Calculated properties

Si(111) with a full monolayer of H, one bound to each top Si atom, reacted RuO4 (split into Ru (on Si), 2 × OH (with H from the slab, on Si) and 2 × O (on Si)), coverage 0.87 per nm² | r²SCAN on r²SCAN+rVV10 geometries (remark: other products may be lower) | shift of the vacuum level by the adsorbate (relative to the adsorbate-free surface) -0.47 eV